Computed values

[MACE-MPA-0 (machine-learned potential)] SnGaSiN3 in Cc: Voigt–Reuss–Hill shear modulus = 63.24 GPa, Hill-averaged Young's modulus = 159.1 GPa, Voigt-Reuss-Hill Poisson ratio ν_VRH = 0.258, longitudinal sound velocity vl (polycrystalline) = 5.974 km s⁻¹, aggregate shear-wave velocity VS = 3.410 km s⁻¹, Debye temperature from elastic wave velocities = 477.9 K
[MACE-MPA-0 (machine-learned potential)] In2Ga2BAs5 in #160: Voigt–Reuss–Hill shear modulus = 23.72 GPa, Hill-averaged Young's modulus = 62.98 GPa, C11 = 97.88 GPa, C12 = 46.93 GPa, C13 = 35.71 GPa, C33 = 116.0 GPa
[PET-OMat-S+D3(BJ) (machine-learned potential)] Y3Sc2In2N7 in I4/mmm: Voigt–Reuss–Hill shear modulus = 113.7 GPa, Hill-averaged Young's modulus = 278.6 GPa, C11 = 328.6 GPa, C12 = 76.47 GPa, C13 = 97.97 GPa, C33 = 319.0 GPa
[AM05] CsLi2Cl3 in #115, lattice fixed to that of CsLi2Br3: Voigt–Reuss–Hill shear modulus = 6.03 GPa, Hill-averaged Young's modulus = 14.73 GPa, C11 = 22.10 GPa, C12 = 0.06 GPa, C13 = 4.66 GPa
[MACE-MPA-0 (machine-learned potential)] Ta3Mo5 in R32: Voigt–Reuss–Hill shear modulus = 49.97 GPa, Hill-averaged Young's modulus = 137.6 GPa, C11 = 241.9 GPa, C12 = 131.2 GPa, C13 = 174.5 GPa, C33 = 234.0 GPa
[MACE-MPA-0 (machine-learned potential)] SrLaSn4 in #10: Voigt–Reuss–Hill shear modulus = 11.91 GPa, Hill-averaged Young's modulus = 32.69 GPa, Voigt-Reuss-Hill Poisson ratio ν_VRH = 0.372, longitudinal sound velocity vl (polycrystalline) = 3.079 km s⁻¹, aggregate shear-wave velocity VS = 1.391 km s⁻¹, Debye temperature from elastic wave velocities = 147.8 K
[LDA] NbVS2Se2 in #164 (remark: doubtful): Voigt–Reuss–Hill shear modulus = 42.35 GPa, Hill-averaged Young's modulus = 101.6 GPa, C11 = 183.7 GPa, C12 = 37.36 GPa, C13 = 18.84 GPa, C33 = 62.27 GPa
[Stillinger-Weber (force field)] CdHgZn2Se4 in #6: Voigt–Reuss–Hill shear modulus = 26.58 GPa, Hill-averaged Young's modulus = 69.44 GPa, Voigt-Reuss-Hill Poisson ratio ν_VRH = 0.306, longitudinal sound velocity vl (polycrystalline) = 3.902 km s⁻¹, aggregate shear-wave velocity VS = 2.061 km s⁻¹, Debye temperature from elastic wave velocities = 234.0 K